First-principles data

Calculations on LiC2HO2 (P-1) with HSE12 yield a calculated minimum vertical band gap of 5.375 eV. Calculations on a neutral missing Nb atom (v_Nb) (site 1 of 5) in In1 Nb12 Pd3 (Pmmm) (supercell of 32 atoms) with r2SCAN+SOC yield a DOS within ~0.4 eV of EF of 0.985 states/eV per atom.